Calculated properties

When GdSc3S6 (P21/m) is calculated with r2SCAN (remark: the magnetic order is undecided), the magnetization M is 0.70 μB per atom.
We ran r²SCAN+rVV10 on orthorhombic Al₂N₄Sr₃ (Pnna) and found that its magnetization M is 0.00 μB per atom.
When monoclinic AgO₇S₂ (C2/c) is calculated with r2SCAN (remark: the magnetic order is undecided), the magnetization M is 0.10 μB per atom.
We ran PBEsol on monoclinic KNbO₃ (P2₁/c) and found that its magnetization M is 0.00 μB per atom.
We ran r2SCAN on triclinic CdO₂₂P₈Sn (P-1) and found that its magnetization M is 0.00 μB per atom.
We ran vdW-DF3-opt2 on SiSeS (P21/c) and found that its magnetization M is 0.00 μB per atom.
We ran r2SCAN on orthorhombic AgNb (Cmme) and found that its magnetization M is 0.00 μB per atom.
When monoclinic Lu₂O₇Pr₂Sr (P2₁) is calculated with r2SCAN (remark: 4f moments left out), the magnetization M is 0.00 μB per atom.
When orthorhombic Ni₃Pd₉Ti₄ (Amm2) is calculated with r2SCAN, the magnetization M is 0.00 μB per atom.
When CdZn3Sb2N6 (P21) is calculated with r²SCAN+rVV10, the magnetization M is 0.00 μB per atom.
When trigonal Gd₆O(CO₃)₆(OH)₄ (P3) is calculated with r2SCAN (remark: the magnetic order is undecided), the magnetization M is 0.36 μB per atom.
When triclinic Al₇I₅Te₈ (P1) is calculated with r²SCAN+rVV10, the magnetization M is 0.00 μB per atom.
When tetragonal NiSb₂Y₂ (P-4m2) is calculated with r2SCAN, the magnetization M is 0.00 μB per atom.
When hexagonal Ge₃NTi₂ (P6₃/mmc) is calculated with PBEsol, the magnetization M is 0.00 μB per atom.
When orthorhombic Br₃ScTb (Pbam) is calculated with r²SCAN+rVV10 (remark: 4f moments left out), the magnetization M is 0.00 μB per atom.
We ran PBEsol on monoclinic La₄N₄OY (C2/m) and found that its magnetization M is 0.00 μB per atom.